## MoB [I41/amd]
r²SCAN with spin–orbit coupling results
remark: not checked against measurements
electron-phonon coupling constant λ: 0.408
electron–phonon transport coupling parameter λ_tr for current along a: 0.441
transport EPC constant λ_tr (c axis): 0.395
logarithmic average phonon frequency ω_log: 32.0 meV

## Ca2Pt2Cd intermetallic [Immm]
r²SCAN with spin–orbit coupling results
remark: not checked against measurements
electron-phonon coupling constant λ: 0.240
electron–phonon transport coupling parameter λ_tr for current along a: 0.247
transport electron-phonon coupling constant λ_tr along b: 0.243
transport EPC constant λ_tr (c axis): 0.208
logarithmic average phonon frequency ω_log: 11.0 meV